Computed values

* aluminum(111) (Fm-3m) on top of rubidium bromide (100) (Fm-3m): r2SCAN+rVV10 shortest distance across 3.36 Å, interface dipole 0.762 eV
* La0.5Y0.5ScO3/KTaO3 on KTaO3(001): a dielectric-dependent hybrid + spin-orbit coupling (remark: this method failed a lab check: barrier for electrons) electron barrier from the first layer into the second -2.59 eV